{"formula": "reaction Ru(acac)3* → Ru(acac)2* + acac* on Al-terminated RuAl(100) precovered with 14.9 Al per nm²", "case": "1.61 nm² cell, acac: acetylacetonate", "xc": "harmonic transition-state theory on rev-vdW-DF2", "remark": "this method missed its lab check on clean surfaces' barriers; the layer is metastable; may be too fast, as any rise to the separated fragments isn't counted", "base-10 logarithm of the forward reaction rate constant in s⁻¹ at 200 °C": 9.7, "base-10 logarithm of the forward reaction rate constant in s⁻¹ at 300 °C": 10.3, "base-10 logarithm of the forward reaction rate constant in s⁻¹ at 400 °C": 10.8, "log10 of the reactive sticking probability at 300 °C": 0.0}
{"formula": "α-Ga2O3", "case": "strontium replacing gallium", "xc": "DD-RSH-CAM", "nearest-neighbour Sr–O distance, charge state +3 [angstrom]": 2.26, "displacement of Sr from the lattice site in charge state +3 [angstrom]": 0.65, "nearest-neighbour Sr–O distance, charge state +1 [angstrom]": 2.24, "displacement of Sr from the lattice site in charge state +1 [angstrom]": 0.52, "nearest-neighbour Sr–O distance, charge state -1 [angstrom]": 2.20, "displacement of Sr from the lattice site in charge state -1 [angstrom]": 0.38}
{"formula": "a free-standing (101) film of 8 cation layers cut from polar orthorhombic (Pca21) ZrO2", "case": "polar axis c, with 1 × (O replaced by NH) on each face per 37 Å² cell", "xc": "r2SCAN+rVV10", "remark": "not checked against measurements; it may have no barrier to the lower form; only metastable", "average cation–OH bond length for 2-fold coordinated OH on the negative polar surface [angstrom]": 2.25, "mean Bader charge on OH bonded to 2 cations at the negative polar face [e]": -0.72}
{"formula": "gaseous SiMe2(SiH3)", "case": "name: dimethyl(silyl)silicon", "xc": "binary-encounter-Bethe (BEB) theory on G0W0 levels//ωB97X-D3(BJ)", "remark": "not checked against measurements", "rate coefficient for ionization by electron impact (Maxwell–Boltzmann distribution, k_BT_e = 2 eV) [m³/s]": 7e-16, "rate coefficient for ionization by electron impact (Maxwell–Boltzmann distribution, k_BT_e = 3 eV) [m³/s]": 4.6e-15, "rate coefficient for ionization by electron impact (Maxwell–Boltzmann distribution, k_BT_e = 5 eV) [m³/s]": 2.6e-14, "rate coefficient for ionization by electron impact (Maxwell–Boltzmann distribution, k_BT_e = 10 eV) [m³/s]": 1.2e-13}
{"formula": "α-cristobalite SiO2(101) with single silanols (one OH per surface Si) at 4.9 per nm²", "case": "reaction O-H* + CrO2Cl2 → O-CrO2Cl* + HCl (first ligand exchange), 1.63 nm² cell", "xc": "HSE06-D3(BJ)//r2SCAN+rVV10", "remark": "not checked against measurements", "E_ads of the unreacted molecule (negative = bound) [eV]": -0.51, "energy change on going from the separated reactants to the separated products [eV]": -0.12, "ΔE_rxn from the separated reactants to the adsorbed products, prior to desorption [eV]": -0.34, "desorption energy E_des (gaseous product) [eV]": 0.22}
{"formula": "reaction Ru(MeCp)2* → Ru(cyclo[C(CH2)CHCHCHCH])(MeCp)* + H* on Ru(0001) precovered with 7.5 O per nm²", "case": "1.59 nm² cell", "xc": "harmonic transition-state theory on rev-vdW-DF2", "remark": "this method missed its lab check on clean surfaces' barriers; the barrier may be too high, as the path starts above the reactants' lowest state; may be too fast, as any rise to the separated fragments isn't counted", "base-10 logarithm of the forward reaction rate constant in s⁻¹ at 200 °C": 4.7, "base-10 logarithm of the forward reaction rate constant in s⁻¹ at 300 °C": 6.2, "base-10 logarithm of the forward reaction rate constant in s⁻¹ at 400 °C": 7.2}
{"formula": "gas-phase reaction between SiH2Cl2 and GeH2 yielding the insertion product GeH3SiHCl2", "xc": "transition-state theory with Eckart tunneling on PBE0-D3(BJ)//ωB97X-D3(BJ)", "remark": "the same calculation in ωB97M-V missed its lab check on rates; a lower saddle may exist; overstated, as the saddle lies below the reactants; may be far slower at low pressure", "log10 k_HPL at 100 °C (k in cm³/molecule/s)": -9.7, "log10 k_HPL at 200 °C (k in cm³/molecule/s)": -10.3, "log10 k_HPL at 300 °C (k in cm³/molecule/s)": -10.8, "log10 k_HPL at 400 °C (k in cm³/molecule/s)": -11.1}
{"formula": "gaseous Cr(C6H6)", "case": "name: (benzene)chromium", "xc": "PBE0-D3(BJ)//ωB97X-D3(BJ)", "electronic energy difference E(quintet) − E(septet) [eV]": 0.53}